First-principles data

## interstitial C near the interface of SiO2 on 4H-SiC(11-20), 0.7 Å into the 4H-SiC from interface 2, bonded to 1 C + 3 Si at charge +2, bonded to 1 C + 3 Si at charge -2
HISS results
remark: one site in one model; includes a wider rearrangement of the stack; the defect moves or rebonds away from this site; its depth differs with its charge; the same calculation in HSE06 missed its lab check
transition level above valence band of 4H-SiC (+1/0): 1.49 eV